compound; symmetry; case; functional; remark; result
Cd3Zn2S4Se; R3m, #160; -0.5% uniaxial strain along [11-20]; hybrid DFT (HSE06); without LO-TO splitting; highest zone-center phonon 331 cm-1
Mg2Cd3S4Se; Imm2; -; PBEsol+U; -; hole mass (harmonic mean over directions) 0.433 m_e
HfAuIn; F-43m, #216; -; PET-OMat-S (machine-learned potential); -; bulk modulus 113 GPa
BaB2SnO6; R-3, #148; -1.5% biaxial strain in the (0001) plane; r2SCAN+SOC; -; volume 12.8 Å³/atom
In4C2SSe; I-4; -; PET-OMAD-S (machine-learned potential); -; volume 21.2 Å³/atom
Mg3GeN; Pm-3m, #221; -; WC; -; volume 15.6 Å³/atom
HfRuN; P4/nmm, #129; -; DFT-PBEsol; -; "resistivity times mean free path, ρλ (in the basal plane) 7.531 10⁻¹⁶ Ω m²; resistivity times mean free path, ρλ (along c) 49.50 10⁻¹⁶ Ω m²; Poisson's ratio (Hill average) 0.266; longitudinal speed of sound in a polycrystal 6.089 km/s; transverse speed of sound in a polycrystal 3.440 km/s; elastic Debye temperature 493.0 K"
Tl2NiBr5; I4mm; -; SevenNet-l3i5 (machine-learned potential); "doubtful: it relaxed to a cell whose proportions differ from the given one's by over 8%; without LO-TO splitting"; highest zone-center phonon 236 cm-1
Ba2Zn4AlGaIn2; Amm2, #38; -; DFT-PBEsol; -; formation energy -0.29 eV/atom
InAl5P6; C222, #21; -; DFT-PBEsol; -; volume 21.2 Å³/atom
Ag10InSn; C2/m, #12; +3% biaxial strain in the (001) plane; DFT (r2SCAN); -; "density of states within about 0.4 eV of the Fermi level 0.256 states/eV per atom; mean in-plane stress, positive in tension 1.094 GPa"
BaMgAg2; R-3m; -; hybrid DFT (HSE06); -; formation energy -0.25 eV/atom
NbTiCN; R3m, #160; at 7.5 GPa; DFT (r2SCAN); -; "lattice constant a 3.056 Å; lattice constant c 15.10 Å; density 6.802 g/cm³; mean distance to the nearest neighbour 2.142 Å; mean distance from the Nb site to its 6 nearest neighbours 2.196 Å"
BaSrHf3S8; Cm; -; DFT (LDA); -; energy of mixing from Sr2Hf3S8 and Ba2Hf3S8 in the C2/m structure 3.628 meV/atom
Ta2S5; C2/c, #15; -; DFT-PBEsol; -; formation energy -0.80 eV/atom
MgYNi2Bi2; P-3m1, #164; -; PET-OMat-S (machine-learned potential); -; bulk modulus 75 GPa